DFT results

Compound; Space group; Case; Method; Remark; Specific surface energy [J m-2]
monoclinic lanthanum zirconium silicide La2Zr3Si4(30-2); P21/c, No. 14; -; r2SCAN; -; 1.43
orthorhombic AsBa2CdP(150); Cmc21, No. 36; -; r2SCAN; -; 0.62
Sc2TlS; R-3m; (10-14) surface; r2SCAN; -; 0.79
rhombohedral Mg2O6SbSc(10-17); R3, No. 146; -; r2SCAN; may be polar; 1.80